First-principles data

HSE06 predicts that neutral antisite Sn on the Ti sublattice in a sheet of SnTiO3 (30-atom cell) has an ionisation energy of 6.14 eV.